First-principles data

DFT (r2SCAN) gives Ag2I3 (R-3c) a volume per atom of 32.3 Å^3/atom.

DFT (PBEsol) gives orthorhombic TaNb5As2P4 (No. 44) a volume per atom of 16.1 Å^3/atom.

DFT (PBEsol) predicts that orthorhombic W5GeSi2 (No. 46) (-1.2% biaxial strain in the (100) plane) (remark: doubtful: the average over energy may be far from the value at the Fermi level itself, and can even change the other way) has a density of states N(E) averaged over approximately EF ± 0.4 eV of 0.581 states/eV per atom.

GFN1-xTB (tight binding) predicts that monoclinic GaAl2BAs4 (No. 8) has a volume per atom of 19.9 Å^3/atom.

MACE-MPA-0 (machine-learned potential) predicts that monoclinic Cu2H2OS (No. 6) has a lowest optical-branch frequency at the BZ center (negative for an imaginary mode) of 85.93 cm-1.

PET-OMat-S (machine-learned potential) predicts that orthorhombic Al7P3Sb4 (No. 44) has a lowest optical-branch frequency at the BZ center (negative for an imaginary mode) of 46.24 cm-1.

B3LYP gives cubic HfGeSi4N8 (No. 216) a theoretical Eg of 4.90 eV.

MACE-MPA-0+D3(BJ) (machine-learned potential) gives rhombohedral CsCdAs3O6 (No. 146) a B0 of 21 GPa.

PBE+D3(BJ) predicts that WSSe (Cm) (+0.8% biaxial strain in the (100) plane) has a reciprocal of the direction-averaged inverse hole effective mass of 0.713 m₀, an energy difference ΔE with respect to the unstrained lattice of 1.829 meV atom⁻¹ and an average of the two in-plane principal stresses (tension taken as positive) of 2.046 GPa.

DFT (PBE) gives trigonal ordered MoSe0.25Te1.75 (No. 156) a reciprocal of the direction-averaged inverse hole effective mass of 1.468 m₀.

PBE+U gives tetragonal Sr2HfZrO6 (No. 123) a theoretical Eg of 3.45 eV.

GFN1-xTB (tight binding) predicts that Al2GaAs3 (P3m1) has a volume per atom of 22.4 Å^3/atom.